According to r2SCAN on r2SCAN+rVV10 geometries, a C atom (in C5H2F5O2; bonded to 3 F and C) of reacted hexafluoroacetylacetone (enol) (split into C5H2F5O2 (on Ti) and F (on Ti)) on clean TiN(100) slab (coverage 0.86 per nm²) (remark: other products may be lower) has a C Bader charge (ground state) of 1.75 e, a Bader charge of C with the core hole (hole charge included) of 0.71 e and a ΔN_Bader of the adsorbate (core-hole state minus ground state, overestimates charge transfer) of 0.82.